Calculated properties

compound & space group & system & theory & calculated E$_g$ [eV] \\
\hline
tetragonal WZnAl$_2$ & I$\bar{4}$m2 & (001) in-plane biaxial strain of +2% & WC+SOC & 0.00 \\
Ga5AlP3Sb3 & P3m1 & - & HISS & 0.30 \\